Calculated properties

δ-ZnCl2(100), reaction Zn(PMe3)2* + 2 Cl* → Zn vacancy + ZnCl2(PMe3)2(g) at a top Zn atom (originally bonded to 4 Cl), 1.82 nm² cell | r²SCAN+rVV10 (remark: not checked against measurements; a state may be metastable) | desorption energy of the etch product: 2.18 eV
gaseous MgPhCl | PBE0-D3(BJ) | dipole moment: 2.18 D | HOMO energy: -7.31 eV | theoretical HOMO-LUMO gap: 6.08 eV | zero-point energy: 239.9 kJ/mol | standard entropy at 298 K: 366 J/(mol K) | harmonic wavenumber of the strongest infrared band: 526 cm-1
gaseous GeHF2, name: difluorogermyl radical | CCSD(T)//ωB97X-D3(BJ) (remark: not checked against measurements) | vertical ionization energy: 10.20 eV | adiabatic ionization energy: 8.93 eV | vertical electron affinity: 2.01 eV | adiabatic electron affinity: 2.63 eV | anion vertical detachment energy: 3.18 eV
[Zn(C6H4N3)(H2O)5]⁺ cation in water, octahedral, singlet, ligand bound by 1 ring N; ligand, in any protonation state: benzotriazole | ωB97M-V/SMD//B3LYP-D4 with no outer waters | Wiberg bond order from Zn to the ligand's ring N: 0.17 | lowest Wiberg bond order from Zn to water: 0.10 | highest Wiberg bond order from Zn to water: 0.12
cubic Mo3Al in Pm-3n, #223, unsupported 0.19-nm-thick nanosheet with (100) faces, made, 1 atomic layer, both faces Al/Mo-terminated | PBEsol on rescaled r²SCAN geometries (remark: this method missed its lab check on elements' work functions) | work function: 4.24 eV
In-Ga-O in the amorphous phase (In:Ga at. ratio 3:1), O atom (bonded to 2 In and 1 Ga; 2.76 Å from the defect) at interstitial H (charge -1; as H on metal; nearest metals In at 1.8 Å, In at 2.1 Å, In at 3.1 Å, In at 3.5 Å and In at 3.7 Å) | DFT-r2SCAN (remark: such values missed their lab check; a learned potential made the glass; usually not the lowest form at this charge) | quadrupole coupling C_Q of ¹⁷O: 5.42 MHz | field-gradient asymmetry η: 0.48
beta-Si3N4, point defect Cr(Si), charge 0, spin 1, about Cs symmetry, nucleus: Cr with 4 N at 1.79 to 1.84 Å, part of the defect and with the most spin | DFT-HSE06 (remark: transition-metal guests' couplings missed their lab check; the orbital term is left out, and may be large) | principal ⁵³Cr hyperfine value (smallest in size): 12.0 MHz | principal ⁵³Cr hyperfine value (middle in size): 18.8 MHz | principal ⁵³Cr hyperfine value (largest in size): 30.3 MHz | core-polarization part of the isotropic ⁵³Cr hyperfine coupling: 52.5 MHz
reaction WH2Cl2(g) → WH2Cl(g) + Cl(g) | PBE0-D3(BJ)//ωB97X-D3(BJ) (remark: not checked against measurements) | bond dissociation energy at 0 K: 4.44 eV
the aqueous oxidation of the Ge-Si bond of GeH3-SiH3 (a cluster model of SiGe) by H2O2, 3 further explicit waters, etchant at 1 mol/L, multistep oxidation | r²SCAN-D4/SMD//B3LYP-D4 (remark: this method missed its lab check; the change with temperature is unreliable; ωB97M-V's barriers for Ge and SiGe are far above those from measured etch rates) | log10 of the Eyring rate per bond in s⁻¹ (80 °C, 1 mol/L of etchant): -1.9
clean TiSi2(001) with the C54 structure, reaction Hf(NMe2)4 → C8H23HfN4* + H* (by C-H scission; Hf(NMe2)4 = tetrakis(dimethylamido)hafnium) at a full inhibitor layer of butanal (bound by butanal → C4H7O* + H*; 3.8 per nm²), lateral cell area: 1.57 nm² | r²SCAN+rVV10 (remark: an unconfirmed saddle; the inhibitors move aside, over an unknown barrier; the slab has a lower form) | Bader charge of the reacting Ti atom at the transition state: 1.24 e | Bader charge of the reacting Si atom at the transition state: -0.57 e | Bader charge of the reacting C atom at the transition state: 0.54 e | Bader charge of the reacting H atom at the transition state: -0.43 e
the aqueous equilibrium [TaOF3(OH)(H2O)]⁻ ⇌ [TaOF3(OH)2]²⁻ + H⁺ | PBE0-D3(BJ)/SMD//B3LYP-D4 with 12 explicit outer waters (remark: the same calculation in ωB97M-V/SMD missed its lab check; the method's mean absolute error on like measurements is 2.2 log units) | pKa at 25 °C: 7.4
the reaction SiHF* → SiH* + F* on Rh(211) | RPBE//rev-vdW-DF2 (remark: not checked against measurements) | reaction energy (each species adsorbed separately): 0.13 eV
β-Ga2O3, point defect Te(O), O site with Ga coordination number 3 and average bond distance 1.91 Å, supercell moment 0 μB for charge +2, 1 μB for charge +1 | HISS (remark: one charge is never the lowest (negative U); this method missed its lab check) | transition level above valence band (+2/+1): 2.97 eV | transition level below conduction band (+2/+1): 2.42 eV
an isolated pair of neutral Ca atoms, lowest electronic state found, head-on collision, by centre-of-mass energy | scalar-relativistic LDA (remark: not checked against measurements) | distance of closest approach (at 1000 eV): 0.4764 Å | distance of closest approach (at 3000 eV): 0.3118 Å
baddeleyite-type TiO2 with 6 Zr for Ti in 8 formula units, one quasi-random cell, stress-free, space group P1 | HSE06 on r²SCAN+rVV10 geometries (remark: not checked against measurements; the baddeleyite-type cell's phonons weren't tested) | theoretical band gap: 4.50 eV
F⁻ formation from gas-phase SnF(OH)3⁻ by neutral loss of Sn(OH)3 | ωB97M-V//ωB97X-D3(BJ) (remark: not checked against measurements) | dissociation energy at 0 K: 2.85 eV
H3PO4-facilitated splitting of the Si–N linkage of Si(NH2)2(OH)-NH2 (a molecular model of silicon nitride) by water in aqueous media, etchant conc. 1 M, 3 added explicit waters, 2nd alternate to the lowest path located, associative type | LC-ωPBE-D3(BJ)/SMD//B3LYP-D4 (remark: this method missed its lab check; ωB97M-V's Si-N barriers are far below those from measured etch rates) | Gibbs energy barrier at 25 °C (largest rise from the reactants or any minimum reached first): 39.6 kJ/mol
α-quartz SiO2 in P3221, interstitial O, charge -2, atom: Si with 5 O at 1.67 to 1.76 Å and 1 Si at 2.58 Å, 1.7 Å from the defect | HSE06 ΔSCF on r²SCAN geometries (remark: such values missed their lab check; the frozen core may make Si's shifts 10 to 20% too large) | core-level Si 2p binding-energy shift (relative to the perfect crystal): -3.08 eV
one Ti atom on free-standing monolayer h-BN with a six-atom hole (one ring) whose 6 rim atoms each carry one H | rev-vdW-DF2 on r²SCAN+rVV10 geometries (remark: the same calculation in r2SCAN+rVV10 missed its lab check) | binding energy (at its deepest site, against the free atom, positive if bound): 0.94 eV | energy relative to an adatom on the pristine sheet (at its deepest site): -0.03 eV
aqueous cleavage of the Si-O bond of Si(C3H7)(OH)2-OSiH3 (a cluster model of a low-k film or a silane's monolayer) by F⁻, associative pathway, 3 additional explicit waters, etchant concentration 1 mol/L | PBE0-D3(BJ)/SMD//B3LYP-D4 (remark: this method missed its lab check) | Gibbs energy of the reactant complex relative to the separated reactants (25 °C): 20.2 kJ/mol | Gibbs energy of the first transition state relative to the separated reactants (Si-F forms, 25 °C): 66.1 kJ/mol | Gibbs energy of the intermediate relative to the separated reactants (adduct, 25 °C): 52.2 kJ/mol | Gibbs energy of the second transition state relative to the separated reactants (Si-O breaks, 25 °C): 70.7 kJ/mol | Gibbs energy of the product complex relative to the separated reactants (25 °C): 30.1 kJ/mol
Cu(111) (clean surface), reaction [C8H17S]* + Ru(EtCp)2 → EtCp* + [C8H17S]Ru(EtCp) (Ru(EtCp)2 = bis(ethylcyclopentadienyl)ruthenium) at a full inhibitor layer of 1-octanethiol (bound by OctSH → C8H17S* + ½ H2; 6.1 per nm²), less one molecule per cell,, lateral cell area: 1.48 nm² | rev-vdW-DF2//r²SCAN+rVV10 (remark: not checked against measurements) | reaction energy (from the separated reactants to the separated products): 3.36 eV
GaP, point defect O(P), charge 0, spin 1/2, about C3v symmetry, nucleus: P with 4 Ga at 2.36 Å, 5.95 Å from the atom with the most spin, mean of 3 alike | DD-PBE0 on HSE06 geometries (remark: the isotropic part lacks core polarization) | isotropic ³¹P hyperfine coupling a: 52.2 MHz | axial ³¹P hyperfine coupling b (A∥ = a + 2b): 5.02 MHz
the gas-phase abstraction NbBr5 + CH3 → NbBr4 + CH3Br | CCSD(T)//ωB97X-D3(BJ) (remark: the same calculation in ωB97M-V missed its lab check on transition metals' reaction enthalpies) | reaction enthalpy at 298 K: -83.0 kJ/mol
interstitial H in amorphous In-Ga-Zn oxide (In:Ga:Zn = 10:1:1) | DFT-HSE06 (remark: a learned potential made the glass; not checked against measurements; the RPA puts such levels lower in energy; some of its traps are shallow in r2SCAN, and may ionise in a larger cell) | standard deviation over sites of the transition level (+1/-1): 0.26 eV | standard deviation over sites of the transition level (+1/-1, after any downhill hop at each charge): 0.24 eV
free-standing 2H-WSe2 monolayer with In at the W site | DFT-HSE06 (remark: not checked against measurements) | formation energy when neutral (from solid In and bcc W): 4.28 eV
amorphous Ta2O5 surface with an OH density of 4.7 nm⁻², reaction O-H* + MoO2Br2 → O-MoO2Br* + HBr, lateral cell area: 1.27 nm² | optB88-vdW//r²SCAN+rVV10 (remark: not checked against measurements; one patch of a glass that a learned potential made; the product isn't quite the equation's; the slab has a lower form) | reaction energy (from the separated reactants to the adsorbed products): -1.15 eV | reaction energy (from the separated reactants to the separated products): -0.93 eV
C in Fd-3m, Ca on C's site | DFT-HSE06 | highest stable charge: 2 e | lowest stable charge: -2 e
F_i in an m-ZrO2(010) stack between TiN(001) electrodes with 5.5 O/nm² in excess, 2.1 angstrom from the electrode's outer atomic plane at interface no. 1, 9.2×10¹³ per square centimetre | DFT-r2SCAN (remark: one site in one model) | number of Bader electrons that the electrode gains from the defect: -0.66 | length of the F atom's shortest bond, to Ti: 2.05 Å | Bader charge of the F atom: -0.78 e
gas-phase dissociative electron attachment e⁻ + SiH2(OtBu) → SiH(OtBu) + H⁻ | CCSD(T)//ωB97X-D3(BJ) (remark: not checked against measurements) | thermochemical threshold energy at 0 K: 1.58 eV
amorphous oxide with a metal composition of In:Ga:Zn = 1:3:2, Ga atom (with a share of the trapped electrons; neighbours O at 1.84, 1.88 and 1.92 Å; nearest metal In at 2.65 Å; 4.57 Å from the defect) at interstitial H (charge -1; as a hydroxyl; nearest metals Ga at 2.4 Å, Zn at 2.5 Å, Zn at 2.5 Å, Zn at 2.7 Å and Ga at 2.7 Å) | HSE06 on r²SCAN geometries (remark: such values missed their lab check; a learned potential made the glass; metals trap two of the electrons, and in HSE06 such forms are almost never as stable as charge +1; includes a lasting rearrangement of the glass; the sign means little, as η is near 1) | quadrupole coupling C_Q of ⁷¹Ga: 12.4 MHz | field-gradient asymmetry η: 0.98
clean GaAs(001)-β2(2×4), reaction InCH3(g) → InCH3* (adsorption of a growth species), 2.55 nm² slab cell | ωB97M-V//r²SCAN+rVV10 (remark: not checked against measurements) | adsorption energy (negative if bound): -1.84 eV
In atom inserted into amorphous SiOCN containing 11% H, averaged over the lowest-energy site in each cell | HSE06 on r²SCAN geometries (remark: not checked against measurements; the glass is a bond-switching model) | transition level above valence band (+1/0): 3.75 eV